DFT results

Calculations on Sc3Ag2Ga4 in C2/m with SevenNet-l3i5 (machine-learned potential) yield a bulk modulus B of 80 GPa.

With PBEsol, we obtain for Ba2NiO4 in I4/mmm a bulk modulus B of 103 GPa.

Calculations on GdNiO3 in R-3c with PBEsol yield a bulk modulus B of 202 GPa.

With SevenNet-0 (machine-learned potential), we obtain for HfTiNbN3 in P3m1 a bulk modulus B of 281 GPa.

Calculations on Ti4C2PSe in P-6m2 with PBEsol yield a bulk modulus B of 189 GPa.

Calculations on Ca2PtAl3 in R-3m with SevenNet-0 (machine-learned potential) yield a bulk modulus B of 81 GPa.

With rVV10, we obtain for La2PbI2 in R-3m a bulk modulus B of 24 GPa.

Calculations on Sc6GeTe2S3 in C2 with PET-OMat-S (machine-learned potential) yield a bulk modulus B of 75 GPa.

Calculations on Au2GaSn2 in Cmc21 with PBEsol yield a bulk modulus B of 71 GPa.

Calculations on Zn4SeS3 in Cm with Stillinger-Weber (force field) yield a bulk modulus B of 79 GPa.

Calculations on TaNb6Co6 in R-3m with PBEsol yield a bulk modulus B of 234 GPa.

With PBEsol, we obtain for PdGa3 in Cmcm a bulk modulus B of 98 GPa.